formula	space group	case	functional	net moment [μB per atom]
SrFe2P2O8	R-3	-	r2SCAN	0.6
Ba2MgOsO6	Fm-3m	at 3 GPa	r2SCAN	0.2
NiPtCo$_2$Fe$_2$	P4mm	(001)-plane biaxial strain: -1.2%	PBE	1.7
CoGdSb	Pnma	-	PBE+U	2.1